Simulation summary

crystal  case  functional  remark  result
Al(C2H5)3 + Ti(CH3)Cl3 → Al(C2H5)3Cl + Ti(CH3)Cl2 reaction with all species adsorbed on Al-terminated Al3Ti(110)  -  harmonic transition-state theory on RPBE//rev-vdW-DF2  the path's real top is probably higher; only an estimate, as no saddle converged; a reactant or product has no intact minimum  log10 of the backward rate constant in s⁻¹ (300 °C, per site at unit coverages) 4.5
dissociation of adsorbed SiH3CH3 into SiH2CH3* and H* on Si-terminated CoSi2(111) bearing 1.3 ⁱPr-amd per nm²  1.49 nm² cell, iPr-amd: N,N'-diisopropylacetamidinate  rev-vdW-DF2  not checked against measurements  reaction energy (each species adsorbed separately) -0.74 eV